Q: What does r²SCAN give for triclinic HfB2O5 (P1)?
A: The magnetic moment is 0.0 Bohr magnetons per atom.

Q: What does r²SCAN give for hexagonal Ga2Al4O9 (P63cm)?
A: The shear modulus is 90 GPa and the E is 233 GPa.

Task: estimate the perturbation theory (r²SCAN) result for stannite Cu2HgSiTe4 (temperature: 600, bands: hse06, carriers: electrons, doping: 19).
Answer: ε∞ (AMSET input) 13.9

Measurements on VN (Fm-3m) find an electron–phonon coupling constant of 0.54 (by McMillan's formula, Coulomb parameter 0.11).
Task: estimate the linear response in r²SCAN result for WC-type VN (P-6m2).
Answer: electron-phonon coupling constant 0.06